| crystal | case | method | remark | result |
|---|---|---|---|---|
| bare p(2x2) Si(100) slab with buckled Si–Si dimers | band of the umbrella of CH3 bonded to Si (3 modes per cell) at the reacting site after the step SiMe3Cl → SiMe3* + Cl*, lateral cell size 1.2 nm² | rev-vdW-DF2 | the product may have lower forms | mean harmonic wavenumber weighted by IR intensity 1222 cm-1 |
| NH2-functionalized (101) face of α-cristobalite SiO2 (4.9 groups/nm²) | gain peak (mostly the rock of CH3 bonded to C) in the infrared difference spectrum (after less before, reacting groups only, field normal to the surface, 20 cm-1 line width) of the step N-H* + Hf(NEtMe)4 → N-Hf(NEtMe)3* + HNEtMe, lateral cell size 1.6 nm² | r²SCAN+rVV10 | such values missed their lab check in r2SCAN+rVV10; one of several forms of this termination; the product may have lower forms | wave number (harmonic) 1225 cm-1 |